At the r2SCAN+rVV10 level, one HF molecule on free-standing graphene with a six-atom hole (one ring) whose 6 rim atoms are replaced by O (at the transition state for passing through) shows a harmonic wavenumber of the guest with the sheet held still (highest mode) of 3908 cm-1, a harmonic wavenumber of the guest with the sheet held still (2nd highest mode) of 545 cm-1, a harmonic wavenumber of the guest with the sheet held still (3rd highest mode) of 482 cm-1, a harmonic wavenumber of the guest with the sheet held still (4th highest mode) of 147 cm-1 and a harmonic wavenumber of the guest with the sheet held still (5th highest mode) of 135 cm-1.
According to PBEsol ΔSCF on r2SCAN+rVV10 geometries, a C atom (in C2H8NSi; bonded to 3 H and N; C-N 1.50 Å) of reacted SiH3(NMe2) (split into C2H8NSi (on O and Zn) and H (on Ga)) on bare amorphous InGaZnO4 (coverage 0.86 per nm²) (remark: not checked against measurements; one small patch, and a learned potential made the glass; other products may be lower) has a core-level C 1s binding-energy shift (relative to C bonded to 3 H and N in gaseous SiH3(NMe2)) of 0.20 eV.
According to LC-ωPBE-D3(BJ)/SMD//B3LYP-D4, the aqueous reaction H3PO4 + H12N4O2Si4 (SMILES O[Si]1(O)N[SiH2]N[SiH2]N[SiH2]N1) → Si(OH)2(OP(O)(OH)2)(NHSiH2NHSiH2NHSiH2NH2) (1 M undissociated species in pure water, implicit solvent only) (remark: checked against only a few measurements) has a Gibbs energy of reaction at 25 °C of -57.5 kJ/mol.
At the HSE06 on r2SCAN+rVV10 geometries level, polar o-Hf0.5Zr0.5O2 co-doped on the cation sublattice with In (3.12%) and Ta (3.12%) (mechanically free, single SQS configuration Hf15Zr15InTaO64, uniform polarization flip, spacer layers turn polar and polar layers turn into spacers) (remark: another path to the same state is lower) shows a computed band gap (at the transition state) of 5.79 eV.
According to HSE06 (relaxed in HSE06), N_O in amorphous In-Ga oxide (In:Ga = 1:5) (at an O position whose bonds measured 1.87 and 1.94 Å to Ga and 2.16 Å to In before the defect was introduced) (remark: a learned potential made the glass; not checked against measurements, and a related check on crystals missed; one site in one model; includes a lasting rearrangement of the glass) has a transition level below conduction band (+1/0) of 1.27 eV, a transition level above valence band (+1/-1) of 1.70 eV and a transition level above valence band (+1/0) of 1.89 eV.
At the scalar-relativistic ωB97M-V level, a free pair of neutral nitrogen and ruthenium atoms (unrestricted formalism, lowest electronic state obtained) (remark: unlike r2SCAN's) shows a net number of unpaired spins (0.15 Å apart) of 1.
At the RPBE//rev-vdW-DF2 level, the RuCl4* + AlH3* → AlH3Cl* + RuCl3* step on the (100) surface of RuAl with Al termination (remark: this method puts whole depositions too far uphill; a bond is so stretched that an adsorbate may be little more than its pieces) shows a reaction energy (each species adsorbed separately) of -0.78 eV.
At the ωB97M-V//r2SCAN+rVV10 level, the reaction Al* + F* + Ga(NMe2)3(g) → Al(NMe2)* + GaF(NMe2)2(g) at a top Al atom (originally bonded to 3 F and 3 O) on F-terminated α-Al2O3(0001) (10.2 F/nm²) (with surface reconstruction, 1.37 nm² surface cell) (remark: not checked against measurements; the starting site has a lower form; the surface has many rebuilt forms, and lower ones may exist) shows a reaction energy of the ligand's uptake of -0.74 eV.
At the r2SCAN-D4//ωB97X-D3(BJ) level, the gas-phase dissociative ionization e⁻ + AlMe2(NHMe) → AlMe2⁺ + NHMe + 2 e⁻ (remark: not checked against measurements) shows a thermochemical threshold energy at 0 K of 10.33 eV.
According to r2SCAN, the Σ11 (113)[1-10] symmetric tilt grain boundary in CsCl-type IrAl (remark: not checked against measurements) has a work of separation of 3.75 J/m².
According to r2SCAN+rVV10, tetrakis(dimethylamino)hafnium (TDMAH) on clean tungsten (110) (0.88 intact molecules per nm²) (remark: at best metastable, as a reacted form is lower in r2SCAN+rVV10) has a shortest bond from adsorbate N to surface W of 2.30 Å, a largest change in Hf-N bond length on adsorption of 0.139 Å, a largest change in C-N bond length on adsorption of 0.028 Å and a largest change in C-H bond length on adsorption of 0.027 Å.
At the LAK level, ScRu6P4 (space group P-6m2) (r2SCAN structure) shows a mean Fermi velocity of 3.90 ×10⁵ m/s.